We ran LDA on r²SCAN+rVV10 geometries on a free-standing (100) film of 2 cation layers cut from α-PbO2-type (Pbcn) TiO2 (indexed on a 4.5 × 5.5 × 4.9 Å cell, bare) (remark: not checked against measurements; these methods wrongly put other TiO2 phases below rutile) and found that its E_bulk(parent crystal) − E_bulk(rutile, P42/mnm) is -28.2 meV per cation.